| compound | space group | method | result |
|---|---|---|---|
| Y2CdGa3Ge | P-3m1 | GGA-PBEsol | average volume per atom 20.9 Å3/atom |
| Cs4NaSnWO3F9 | Pm | r²SCAN | electron self-trapping energy 1.74 eV; energy of the self-trapped electron level below the conduction band edge 3.79 eV; self-trapping energy of a metal- or metalloid-centered electron polaron 1.74 eV |